Calculated properties

With DFT-PBE, we obtain for Rb4PdPtCl8 (#139) (remark: doubtful: it includes the strain energy of another functional's geometry) an enthalpy of mixing ΔH_mix from the P4/mmm end members Rb2PtCl4 and Rb2PdCl4 of -0.363 meV per atom.